According to DFT-r2SCAN, an O atom (bonded to 1 In, 1 Ga and 1 Zn; 2.93 Å from the defect) at an O vacancy (charge +2; the missing O was bonded to 1 In, 2 Ga and 1 Zn; nearest metals Ga at 2.2 Å, Ga at 2.2 Å, In at 2.3 Å, Zn at 2.7 Å and In at 3.3 Å) in amorphous form of InGaZnO4 (remark: such values missed their lab check; a learned potential made the glass) has a nuclear quadrupole coupling constant C_Q of ¹⁷O of 3.98 MHz and a ηQ of 0.39.